{"formula": "In3O4", "sg": "Fd-3m", "xc": "anisotropic Eliashberg theory in PBEsol", "superconducting transition temperature from anisotropic Eliashberg theory [K]": 23.6}
{"formula": "Dy6Ga3Sn7", "sg": "P-6", "xc": "DFT (r2SCAN)", "ρ [g/cm^3]": 8.40, "formation energy ΔEcp relative to the most competing phases [meV atom⁻¹]": 27, "N(EF) [per eV per atom]": 0.28}